DFT results

When the point defect Li_Ga (site 1 of 5) in triclinic Ga5 In4 Zn1 (P1) (1-in-15 replacement) is calculated with HISS, the N(E) within ~0.4 eV of E_F is 0.331 states/eV per atom.
We ran DFT-r2SCAN on the neutral point defect V_Ta in orthorhombic B4 Co2 Ta1 (Immm) (35 atoms per supercell) and found that its N(E) within ~0.4 eV of E_F is 0.405 states/eV per atom.
When the point defect In_Zn (site 2 of 2) in tetragonal Pd5 Zn4 Zr1 (P4/mmm) (1-in-16 replacement) is calculated with r2SCAN+SOC, the N(E) within ~0.4 eV of E_F is 0.426 states/eV per atom.
When the neutral point defect V_La in tetragonal La2 Ni3 P4 (P4̄m2) (36 atoms per supercell) is calculated with r2SCAN+rVV10, the N(E) within ~0.4 eV of E_F is 0.468 states/eV per atom.
We ran DFT-HSE06 on Zn substituting for Sn in IrSn (P-3m1) (1 in 18) and found that its N(E) within ~0.4 eV of E_F is 0.333 states/eV per atom.
We ran HISS on a neutral Au vacancy (11-fold site) in Au7Ag2In2 (C2/m) (33-atom cell) and found that its N(E) within ~0.4 eV of E_F is 0.254 states/eV per atom.
We ran TM on the point defect Pt_Mo in MAX-phase Mo₂GaC (1-in-16 replacement) and found that its N(E) within ~0.4 eV of E_F is 0.561 states/eV per atom.
When Pd substituting for Ni (site 2 of 2) in CoPt4Ni2Cu (P4mm) (12.5% Pd) is calculated with DFT-PBEsol, the N(E) within ~0.4 eV of E_F is 1.218 states/eV per atom, the spin polarization around the Fermi energy is -33.45 %, the net μ_spin per cell is 17.43 Bohr magnetons and the highest spin magnetic moment among all atomic sites is 1.954 Bohr magnetons.